{"compound": "GeSi2N4", "space_group": "Pm", "system": "neutral missing N atom (site 2 of 8), 28-atom cell, chemical potentials of the pure elements", "method": "RPBE", "remark": "doubtful: it includes the strain energy of another functional's geometry", "ΔE_f [eV]": 2.9}
{"compound": "tungstic oxide", "space_group": "Pm-3m", "system": "neutral F in an interstitial position, periodic cell with 32 atoms", "method": "PBE", "greatest distance moved by any host atom [Å]": 0.029}